First-principles data

When Sb substituting for Si (site 4 of 5) in Sn3Si5 (P1) (1 in 20) is calculated with GGA-PBEsol, the a is 4.145 Å, the unit-cell edge length b is 7.215 Å, the c-axis lattice parameter is 7.217 Å, the avg. dopant–NN distance (4 neighbors) is 2.759 Å and the relative change in volume per atom is 1.970 %.
We ran GGA-PBEsol on P replacing Si (next to 1 Ge and 3 Si) in ordered Si0.5Ge0.5 (No. 160) (biaxial ε∥ = +0.5% in (0001) ({111} in cubic indices), 12.5% P) and found that its a is 7.875 Å, its c-axis lattice parameter is 9.532 Å, its avg. dopant–NN distance (4 neighbors) is 2.386 Å and its relative change in volume per atom is -0.536 %.
We ran PBE+D3(BJ) on S (P3221) (remark: doubtful) and found that its a is 4.269 Å.
When ZrSSe (No. 12) is calculated with PBE+D3(BJ), the a is 13.35 Å, the unit-cell edge length b is 3.689 Å, the c-axis lattice parameter is 6.376 Å and the cell angle beta (conventional cell) is 117.7 deg.